{"formula": "cubic SrF2(111) with an orthorhombic BiF3(101) overlayer", "xc": "r2SCAN+rVV10 with HSE06 band edges", "Ev(film) - Ev(substrate) [eV]": 0.988}